When In2MgN2 [R-3m, No. 166] is calculated with the study of doping limits (r2SCAN, against HSE06's band edges), the n-type doping limit below the conduction-band bottom is -0.56 eV, the p-type doping limit above the valence-band top is 0.37 eV and the higher doping limit is 0.37 eV.